reaction Sc(Me-amd)2* → Sc(Me-amd)* + Me-amd* on Sc/Si-terminated ScSi(010) (axes c < a < b), Me-amd: N,N'-dimethylacetamidinate by harmonic transition-state theory on r2SCAN+rVV10//rev-vdW-DF2 (remark: the same calculation in rev-vdW-DF2 missed its lab check on barriers; the saddle has no imaginary mode on a rigid slab; the barrier may be too low, as DFT didn't follow the whole path; the saddle is mainly another motion than the bond's breaking) => decadic logarithm of the forward rate coefficient in s⁻¹ at 200 °C -17.5, decadic logarithm of the forward rate coefficient in s⁻¹ at 300 °C -12.3, decadic logarithm of the forward rate coefficient in s⁻¹ at 400 °C -8.6, lg(k_rev/s⁻¹) at 300 °C, site-normalised, unit coverages -2.7
reaction Mo((CH3)3CN)2(N(CH3)2)2* → Mo(CH3C(CH2)(CH3)N)((CH3)3CN)(N(CH3)2)2* + H* on Si-terminated tetragonal MoSi2(112) precovered with 4.8 CH3 per nm², 1.65 nm² cell by r2SCAN+rVV10//rev-vdW-DF2 (remark: the same calculation in rev-vdW-DF2 missed its lab check on clean surfaces' barriers; the surface itself rearranges; the layer rearranges into a higher form than its reference, and a lower one may exist; it binds differently on the clean surface) => change in apparent activation energy relative to the clean surface, both measured from the gas phase 2.95 eV
V_O defect in the interface region of HfO2 on Ge(001), 4.4 Å into the amorphous HfO2 from interface 2, the lower (001) face of Ge against HfO2, at a site bonded to 3 Hf by HISS (remark: one site in one model; shallow levels aren't counted; a lower structure may be missing) => thermodynamically stable charge state across the entire band gap of Ge 2 e
reaction [Ge(OH)5]⁻(aq) + C2H6O2(aq) ⇌ [Ge(C2H4O2)(OH)3]⁻(aq) + 2 H2O, ligand, in any protonation state: ethylene glycol by ωB97M-V/SMD//B3LYP-D4 with 12 explicit outer waters (remark: not checked against measurements, and ωB97M-V/SMD's mean absolute error on binding constants is 2.5 log units) => log K value for the reaction at 25 °C 3.6, ΔrG° at 25 °C -20.6 kJ mol⁻¹
the Σ43 (335)[1-10] symmetric tilt grain boundary in fcc Cu, pulled along its normal at 0 K with the lateral lattice held, 44-site bicrystal 2.5 Å across at its narrowest with boundaries 12 Å apart, 450 eV cutoff, strain counted from the clean bicrystal's length by r²SCAN (remark: the cell's two boundaries interact; not fully relaxed) => distance from the center of the largest void to the nearest nucleus at 18% strain 2.7 Å, largest shear offset between neighbouring atoms at 18% strain 1.2 Å
interstitial O in amorphous Ga2O3, mean over sites by r2SCAN + transition-state theory (remark: a learned potential made the glass; not checked against measurements; a lower hop is often missed) => lg of the lowest-barrier migration-hop rate of the surplus oxide ion in s⁻¹, charge -2, at 100 °C 0.8, lg of the lowest-barrier migration-hop rate of the surplus oxide ion in s⁻¹, charge -2, at 250 °C 4.4, lg of the lowest-barrier migration-hop rate of the surplus oxide ion in s⁻¹, charge -2, at 400 °C 6.3
aqueous deprotonation reaction [Pt(C5H7O2)(H2O)2]⁺ → [Pt(C5H7O2)(OH)(H2O)] + H⁺, ligand, in any protonation state: acetylacetonate by ωB97M-V/SMD//B3LYP-D4 with 12 explicit outer waters plus a DLPNO-CCSD(T) correction found without them (remark: the same calculation in ωB97M-V/SMD missed its lab check; the method's mean absolute error on like measurements is 1.9 log units) => ionisation constant pKa at 25 °C 3.8
amorphous In-Zn oxide (In:Zn = 1:2), O atom (bonded to 4 Zn; to 1 In and 4 Zn without the defect; 2.63 Å from the defect) at an O vacancy holding one H (charge -1; as H on metal; the missing O was bonded to 3 Zn; nearest metals Zn at 1.7 Å, Zn at 1.7 Å, Zn at 2.8 Å, Zn at 3.1 Å and In at 3.1 Å) by r²SCAN (remark: not checked against measurements; a learned potential made the glass; it may ionize in a larger cell; metals trap two of the electrons, and in HSE06 such forms are almost never as stable as charge +1; includes a lasting rearrangement of the glass; without the cell's charged background, about 0.2 eV higher per unit of positive charge; with the core hole its sign may differ) => O 1s BE shift (initial state only) vs. mean O BE of the defect-free film 0.12 eV, O 1s binding energy shift in the initial-state approximation, relative to the same atom without the defect 0.14 eV
monoclinic ZrO2 [P21/c], Ir on Zr's site, net spin 0 μB at charge -1 and 1 μB at charge -2 by HSE (remark: a lower electronic state was found; one charge is never the lowest (negative U); one vibration describes it poorly; from an extrapolated curve; such values missed their lab check) => S (q = -2, from the q = -1 geometry) 92
Si-H bond breaking of SiH2(CH3)-H, modeling H-rich SiC or SiCO, by HF2⁻ in aqueous medium, 3 further explicit waters, etchant at 1 mol/L, associative path by r2SCAN-D4/SMD//B3LYP-D4 (remark: this method missed its lab check) => Gibbs free energy barrier at 25 °C (largest rise from the reactants or any preceding minimum) 79.5 kJ mol⁻¹, log10 of the reaction rate per bond in 1/s from the Eyring equation at 25 °C with 1 M etchant -1.1
fcc Rh Σ9 (221)[1-10] symmetrical tilt grain boundary containing Ag, substituting for Rh, 1.15 solute atoms per nm² by r²SCAN => closest Ag-Rh approach 2.69 Å, net atomic charge of the Ag solute from Bader analysis 0.05 e, GB expansion along the plane normal, referenced to the clean GB 0.03 Å
FeCl2(10-14), reaction Fe* + 2 Cl* + pyridine(g) → Fe vacancy + FeCl2(py)(g) (py = pyridine) at a top Fe atom (originally bonded to 5 Cl), 1.50 nm² cell by RPBE//r2SCAN+rVV10 (remark: not checked against measurements; includes a rearrangement of the surface; its electronic state is in doubt; the vacancy's form may be peculiar to r2SCAN+rVV10) => overall reaction energy per removed atom -0.79 eV
ordered Mg0.5Zn0.5Se [P-4m2], Ir at the Zn position, an ordered alloy by DD-RSH-CAM => highest stable charge state 2 e, minimum stable charge state -1 e
ReCl5 + CH3OH → Re(CH3O)Cl4 + HCl (gas-phase protonolysis) by PW6B95-D3(BJ)//ωB97X-D3(BJ) (remark: the same calculation in ωB97M-V missed its lab check on transition metals' reaction enthalpies; strong spin-orbit coupling is left out) => H(products) − H(reactants) at 298 K -22.9 kJ mol⁻¹
zirconium diboride [P6/mmm], interstitial Ir atom by optB86b-vdW on r2SCAN geometries (remark: not checked against measurements; may not be converged with the cell's size; it pushes an atom of B off its site) => solution energy of Ir relative to bulk Ir 7.72 eV
Me3SiCl/Au(111) (clean surface), coverage 0.86 per nm², intact by r2SCAN+rVV10 (remark: the real surface's reconstruction is left out) => adsorbate charge state from Bader charge analysis (net charge, electron gain negative) 0.02 e, adsorption-induced work function change -0.73 eV
Ni–CH3CH(CH3)NCHCHNC(CH3)CH3 bond cleavage in adsorbed Ni(CH3CH(CH3)NCHCHNC(CH3)CH3) on Ni(111), with both fragments staying adsorbed by harmonic transition-state theory on RPBE//rev-vdW-DF2 (remark: DFT didn't follow the whole path) => decadic logarithm of the forward rate coefficient in s⁻¹ at 200 °C -0.1, decadic logarithm of the forward rate coefficient in s⁻¹ at 300 °C 1.9, decadic logarithm of the forward rate coefficient in s⁻¹ at 400 °C 3.3, lg(k_rev/s⁻¹) at 300 °C, site-normalised, unit coverages 4.0
Si0.5Ge0.5(100), with OH on each dimer's Si and H on its Ge, on alternate sides of the row, etch step (*Ge)2(*GeH)Si(OH) + H2O(g) + H2O(g) → (*Ge)2Si(OH)2 + *GeH2 + H2O(g) (H2O breaking the Si-Ge dimer bond, with a second H2O as the proton's relay), at the Si that starts bonded to O at 1.66, Ge at 2.39, Ge at 2.39 and Ge at 2.46 Å, whose 2.46 Å bond breaks, 1.22 nm² cell by RPBE//r2SCAN+rVV10 (remark: r2SCAN+rVV10 missed its lab check on barriers; a higher saddle may lie on the way; one random arrangement of the alloy) => activation energy Ea with respect to the adsorbed reactant state 1.39 eV, transition state energy ETS referenced to the free reactants 0.83 eV, energy barrier for the back reaction from the adsorbed product complex 1.15 eV
cubic gallium(III) arsenide, Pd at the Ga position, charge -1 by r2SCAN + T-matrix (remark: not checked against measurements; the defect's scattering is probably a little low; a charged defect's resonance can depend on the cell's size; rough, as its electronic state depends on the k-points; rough, as an atom is too loosely held to be harmonic; sensitive to a small gap between the defect's levels) => lowest phonon resonance frequency (sharp or broad resonance) in the scattering phase shifts 1.0 THz
Zn2SnO4 (P4122) with 12.5% of the Zn sites occupied by Ce (3.1×10²¹ cm⁻³), periodic array of neutral dopants, site beside 4 O, at the undoped r2SCAN lattice, no spin-orbit coupling by TASK on r2SCAN geometries (remark: not checked against measurements) => supercell magnetic moment per dopant atom 1.04 μ_B, spin magnetic moment at the Ce site 0.96 μ_B, magnetic moment on the ligands of Ce -0.04 μ_B
3C-gallium(III) phosphide, As_i diffusion, path: the lowest for long-range travel, charge +1 by GGA-PBEsol (remark: a rival form or path lies close; not checked against measurements) => migration volume ΔVm = ∂Em/∂P -2.0 Å^3, dE_m/dε for in-plane biaxial strain, (001) plane (ε > 0 in tension, min. over orientations) -12 meV/%, biaxial strain sensitivity of the activation energy for migration, (001) plane, tension positive, signed maximum over orientations 36 meV/%, minimum strain derivative of the migration barrier over orientations, uniaxial stress along [110] (tensile strain positive) -54 meV/%, maximum strain derivative of the migration barrier over orientations, uniaxial stress along [110] (tensile strain positive) 65 meV/%
α-cristobalite SiO2(101) with 4.9 OCH3 per nm², etch step (*O)3Si(OCH3) + HCl(g) → (*O)3SiCl + CH3OH(g) (HCl replacing OCH3), 1.63 nm² cell by HSE06-D3(BJ)//r2SCAN+rVV10 => lowest unoccupied orbital energy ε_LUMO of the slab relative to E_vac (post-step, any volatile product removed) -0.62 eV
bare (111)-oriented silver surface, ordered monolayer of the alcohol C8H18O (R-OH → RO* + ½ H2, R = octyl), 5.56 molecules per nm², 2 per cell by r2SCAN+rVV10 on rev-vdW-DF2 geometries (remark: not checked against measurements) => per-molecule reaction energy ΔEr (from the uncoated surface and gaseous reactant, ΔEr < 0 favorable) -0.52 eV, WF of the uncoated surface 4.53 eV
nickel substituting for molybdenum next to one hydrogen adatom in free-standing monolayer 2H-MoS2 by HSE (remark: not checked against measurements) => binding energy of the complex (isolated defects minus complex) for neutral pair from neutral constituents 2.31 eV
bare Ir(111), C atom (bonded to 3 H and N; one of 6 alike) of intact adsorbed ZrCp(NMe2)3, coverage 0.98 per nm² by PBEsol ΔSCF on r2SCAN+rVV10 geometries (remark: not checked against measurements; at best metastable, as a reacted form is lower) => C 1s XPS chemical shift vs. C bonded to 3 H and N in gas-phase CpZr[N(CH3)2]3 (adsorbate-free surface work function added) 0.03 eV
layered hexagonal phase of Al0.67Sc0.33N with an yttrium cation fraction of 16.7%, constrained to stay flat, clamped to the wurtzite phase's (0001) plane at -2% biaxial strain, one quasi-random Al24Sc16Y8N48 cell by r²SCAN (remark: not checked against measurements) => total energy difference with respect to the wurtzite-phase film 294.7 meV per formula unit
α-aluminum oxide, complex of C at the Al position and Ca at the Al position, charge -1, spin 1/2, about C1 symmetry, nucleus: O with 3 Al at 1.78 to 1.85 Å, 2.48 Å from the atom with the most spin by PBEsol on HSE06 geometries => isotropic ¹⁷O hyperfine constant A_iso -15.2 MHz, anisotropic part b of the ¹⁷O hyperfine interaction (A∥ = a_iso + 2b) -5.28 MHz, electric quadrupole interaction constant eQV_zz/h of O-17 3.50 MHz, spin-up minus spin-down electron count in the atom's Voronoi cell 0.034 electrons
planar-constrained hexagonal h-AlN with 6.25% of the cations replaced by Mg and 2.08% by W, stress-free, one quasi-random Al44Mg3WN48 cell by r2SCAN+rVV10 => V per cation 19.73 Å^3, lattice constant ratio (c/a) 1.256
a shorted capacitor of polar (Pca21) Hf0.5Zr0.5O2 (001) between W(110) electrodes, 8 cation planes thick, ordered alloy, bcc W strained to fit the film, abrupt single-domain model, polarization counted from cubic fluorite, with Ti in place of all the outermost cations at its top interface, at the bottom electrode by RPBE on r2SCAN+rVV10 geometries (remark: the same calculation in r2SCAN+rVV10 missed its lab check; includes any change in the interface's bonding) => switching-induced shift of the electron injection barrier (P away from minus toward the electrode) -0.46 eV
O vacancy decorated with 2 H atoms in the interfacial region of amorphous SiO2 on monolayer MoS2, 1.8 Å into the amorphous SiO2 from interface 1 by r2SCAN+rVV10 (remark: one site in one model; includes a wider rearrangement of the stack; not checked against measurements) => binding energy (positive if bound) relative to 2 free H atoms (Fermi level at the VBM of monolayer MoS2) 5.95 eV
CF2/Ge(111):H, with each top-layer Ge bonded to a single H, coverage 0.80 per nm², reacted: CHF2 (with H from the surface, on Ge) by r2SCAN+rVV10 (remark: not checked against measurements; other products may be lower) => reactive chemisorption energy, gas-phase reference (negative = exothermic) -2.71 eV
Mo(110) with no preadsorbed species, band of the in-plane vibration of H bonded to three Mo (mixed with the up-and-down vibration of H bonded to three Mo; the lower in wavenumber of 2 such; one mode per cell) at the reacting site before the step Et* + H* → C2H6 (earlier: C2H6 dissociates at a bond to H), 1.1 nm² cell by GGA-PBEsol (remark: not checked against measurements) => surface-normal component of the infrared intensity per cell 0.7 km/mol